First-principles data

Within r2SCAN+rVV10, Mo3N4Ti in No. 10 is found to have a density of states within about 0.2 eV of the Fermi level of 0.430 states/eV per atom.

Within DFT-PBEsol, O6PbSnSr2 in No. 123 (remark: doubtful) is found to have a density of states within about 0.2 eV of the Fermi level of 0.024 states/eV per atom.

Within DFT-r2SCAN, CFe3Ga in No. 221 is found to have a density of states within about 0.2 eV of the Fermi level of 0.811 states/eV per atom, a spin polarisation near the Fermi level of -48.48 % and a largest spin moment on one atom of 2.012 μB.

Within DFT-r2SCAN, BaMo2O6Sr in No. 123 ((110)-plane biaxial strain: +2%) is found to have a density of states within about 0.2 eV of the Fermi level of 0.366 states/eV per atom.